1. monoclinic Cu2SiSe3(010) with a W(110) [Im-3m] overlayer, coincidence cell 2: r2SCAN+rVV10 shortest distance across the interface 2.42 angstrom, dipole-induced potential shift at the interface 0.474 eV
2. cubic SrSe(100) with a cubic HfN(100) overlayer, coincidence cell 2: r2SCAN+rVV10 shortest distance across the interface 2.93 angstrom, dipole-induced potential shift at the interface 0.181 eV
3. cubic BeSe(110) with a cubic Li(110) overlayer: r2SCAN+rVV10 shortest distance across the interface 2.47 angstrom, dipole-induced potential shift at the interface -0.831 eV
4. orthorhombic Ca3SiO(001) with a hexagonal MoP(10-10) overlayer: r2SCAN+rVV10 shortest distance across the interface 2.78 angstrom, dipole-induced potential shift at the interface 3.13 eV
5. rhombohedral LaCuO2(01-12) with a cubic PdCu3(100) overlayer: r2SCAN+rVV10 shortest distance across the interface 1.98 angstrom, dipole-induced potential shift at the interface 1.81 eV
6. tetragonal InGaP2(112) [zincblende (110)] with a cubic HfN(100) overlayer: r2SCAN+rVV10 shortest distance across the interface 2.56 angstrom, dipole-induced potential shift at the interface -2.90 eV
7. trigonal Mg4Nb2O9(0001) with a hexagonal Re(10-11) overlayer: r2SCAN+rVV10 shortest distance across the interface 2.08 angstrom, dipole-induced potential shift at the interface 2.15 eV
8. rhombohedral LaSb5O12(10-14) with a cubic Nb3Au(110) overlayer: r2SCAN+rVV10 shortest distance across the interface 1.88 angstrom
9. cubic La2Hf2O7(110) with a tetragonal Sn(110) overlayer: r2SCAN+rVV10 shortest distance across the interface 2.14 angstrom, dipole-induced potential shift at the interface 1.64 eV
10. I4/mmm TiAl3(001) on F-43m ZnTe(100): r2SCAN+rVV10 shortest distance across the interface 2.66 angstrom, dipole-induced potential shift at the interface -1.43 eV
11. cubic Si(111) with a trigonal Pr2O3(0001) overlayer: r2SCAN+rVV10 shortest distance across the interface 1.70 angstrom
12. Im-3m Nb(110) on P63mc CdSe(10-10): r2SCAN+rVV10 shortest distance across the interface 2.63 angstrom, dipole-induced potential shift at the interface -0.200 eV
13. monoclinic ScTaO4(010) with an orthorhombic MoP2(010) overlayer: r2SCAN+rVV10 shortest distance across the interface 1.73 angstrom, dipole-induced potential shift at the interface 0.807 eV
14. orthorhombic Cu2CdSiS4(010) with a cubic Bi2Ir2O7(111) overlayer: r2SCAN+rVV10 shortest distance across the interface 2.02 angstrom, dipole-induced potential shift at the interface -0.372 eV
15. SiO2(001) [P43212] with a monoclinic GdTaO4(001) overlayer: r2SCAN+rVV10 shortest distance across the interface 1.61 angstrom
16. trigonal BaMg2As2(0001) with a cubic Ca(111) overlayer: r2SCAN+rVV10 shortest distance across the interface 3.11 angstrom, dipole-induced potential shift at the interface 0.216 eV
17. orthorhombic BiGaO3(100) with a hexagonal NiAs(10-10) overlayer, coincidence cell 2: r2SCAN+rVV10 shortest distance across the interface 1.82 angstrom, dipole-induced potential shift at the interface 1.32 eV
18. rhombohedral AgInO2(01-12) with a cubic Al(100) overlayer: r2SCAN+rVV10 shortest distance across the interface 1.74 angstrom, dipole-induced potential shift at the interface 0.0375 eV
19. hexagonal GaN(10-10) with a tetragonal WSi2(001) overlayer: r2SCAN+rVV10 shortest distance across the interface 1.82 angstrom, dipole-induced potential shift at the interface 0.489 eV
20. cubic Cu3VS4(100) with a tetragonal BaMoO4(112) overlayer: r2SCAN+rVV10 shortest distance across the interface 1.96 angstrom
21. Cmcm CaPtO3(001) on Pnma BaI2(001): r2SCAN+rVV10 shortest distance across the interface 2.43 angstrom
22. orthorhombic GeSe(100) with a hexagonal Dy(0001) overlayer: r2SCAN+rVV10 shortest distance across the interface 2.79 angstrom, dipole-induced potential shift at the interface -0.325 eV
23. hexagonal ZnO(10-10) with a cubic K(100) overlayer: r2SCAN+rVV10 shortest distance across the interface 2.51 angstrom, dipole-induced potential shift at the interface -2.08 eV
24. hexagonal MoTe2(0001) with a cubic Al(111) overlayer: r2SCAN+rVV10 shortest distance across the interface 3.10 angstrom, dipole-induced potential shift at the interface -0.185 eV